Computed values

compound  space group  theory  result
Ca₃ZrSi₂O₉  P2₁/c, no. 14  DFT (r2SCAN)  Ca-projected mean phonon frequency 214 1/cm; Zr-projected mean phonon frequency 223 1/cm; Si-projected mean phonon frequency 597 1/cm; O-projected mean phonon frequency 463 1/cm
Sr₂NiRhO₆  I4/m, no. 87  r2SCAN+U  Sr-projected mean phonon frequency 126 1/cm; Ni-projected mean phonon frequency 220 1/cm; Rh-projected mean phonon frequency 271 1/cm; O-projected mean phonon frequency 387 1/cm